Computed values

Crystal & Space group & Theory & Remark & net spin moment [μB/atom] \\
\hline
Ag2MnSe3S & P63/mmc & r²SCAN+rVV10 & - & 0.00 \\
GaB & Fmmm & DFT (r2SCAN) & - & 0.00 \\
Zr2Zn & I4/mmm & DFT (r2SCAN) & - & 0.00 \\
TiFe2As & I4/mmm & DFT (r2SCAN) & - & 0.00 \\
FeCoAl3 & I4mm & DFT (r2SCAN) & the magnetic order is undecided & 0.00 \\
LaCrCo8Si4 & I4/mcm & DFT (r2SCAN) & the magnetic order is undecided & 0.65 \\
MoCu3 & P-1 & DFT (r2SCAN) & - & 0.00 \\
HfW2O6 & Pnnm & DFT (r2SCAN) & - & 0.00 \\
CrTiMoO6 & P21/c & r²SCAN+U & - & 0.44 \\
TcAs4 & P-1 & hybrid DFT (HSE06) & - & 0.00 \\
Th11Os8Ta2B2O20 & P4/mmm & DFT (r2SCAN) & - & 0.00 \\
LaMg2AsS5 & Cc & r²SCAN+rVV10 & - & 0.00 \\
ScAlB2O6 & C2/c & DFT (r2SCAN) & - & 0.00 \\
Ba3CaO4 & Amm2 & DFT (r2SCAN) & - & 0.00 \\
TeO2 & Pnma & r²SCAN+rVV10 & - & 0.00 \\
NiCo2SnO6 & C2/m & r²SCAN+U+rVV10 & the magnetic order is undecided & 0.40 \\
V2O5 & P21/c & DFT (r2SCAN) & - & 0.00 \\
YRhWO6 & P-1 & DFT (r2SCAN) & - & 0.00 \\
VMoSiO5 & C2/c & r²SCAN+U & - & 0.00 \\
C14 Laves phase Mg2Cu3Si & - & DFT (r2SCAN) & - & 0.00 \\
Mg2W3O8 & P63mc & r²SCANh & - & 0.00 \\
SrBi2NiSe5 & P-1 & DFT (r2SCAN) & - & 0.00 \\
In2NbO5 & Pbcn & DFT (r2SCAN) & - & 0.00 \\
CuMnTeO5F & Pna21 & r²SCAN+U & - & 0.00 \\
MgZr2SnO6 & P21/m & r²SCAN+rVV10 & - & 0.00 \\
Al6WO12 & R-3 & hybrid DFT (HSE06) & - & 0.00 \\
Sr3La3Al3Ti2ReO18 & P1 & hybrid DFT (HSE06) & - & 0.00 \\
Co2Be9Si & P-4m2 & DFT (r2SCAN) & - & 0.00 \\
SrCaMoTe4 & Cmme & DFT (r2SCAN) & - & 0.00 \\
ScCo4Al8 & I4/mmm & DFT (r2SCAN) & the magnetic order is undecided & 0.00 \\
MgSiO2(CO3) & P1 & r²SCAN+rVV10 & - & 0.00 \\
CaLaCo2Ni6B2 & Cmmm & DFT (r2SCAN) & - & 0.00 \\